DFT results

compound & space group & system & functional & remark & result & expt. \\
\hline
diamond cubic Si & - & (110)-oriented surface, H-terminated 15.5 Å slab & PBE & - & calculated energy gap 0.90 eV & bulk Si (Fd-3m): band gap 1.09 eV (300 K, thermal gap) \\
NbSe$_{2}$Br$_{2}$ & - & Hf-for-Nb substitution ($\mathrm{Hf_{Nb}}$) in a sheet, site fraction 1/6 & HSE06@PBE & - & valence band maximum below the vacuum level 5.41 eV & - \\
SnPbSi3Ge5 & P1 & - & r2SCAN & - & mean atomic volume 24.3 Å3/atom & - \\
W$_{2}$Nb$_{2}$S$_{5}$Te$_{3}$ & Cm, no. 8 & - & r2SCAN+D3(BJ) & doubtful: it includes the strain energy of another functional's geometry & mixing enthalpy with respect to Cm W$_{4}$S$_{5}$Te$_{3}$ and Cm Nb$_{4}$S$_{5}$Te$_{3}$ 11.97 meV/atom & - \\